Calculated properties

When a free-standing 1.1 nm thick (100) film of CoSi (P213) (20 atomic layers, both faces Co/Si-terminated and cut 0.87 Å above the next Co/Si layer, with 5.2 N atoms/nm² adsorbed in an ordered layer on the top face) is calculated with PBEsol on rescaled r²SCAN geometries (remark: not checked against measurements), the E_ads per N atom (vs. ½ N2, negative = exothermic, ZPE excluded) is 0.11 eV. We ran RPBE on rescaled r²SCAN geometries on a free-standing 0.75 nm thick (101) film of CuAl2 (I4/mcm) (12 atomic layers, both faces Al-terminated and cut 0.34 Å above the next Cu layer, with 4.3 N atoms/nm² adsorbed in an ordered layer on the top face) (remark: not checked against measurements; partly reconstructed from the ideal cut) and found that its E_ads per N atom (vs. ½ N2, negative = exothermic, ZPE excluded) is -0.28 eV.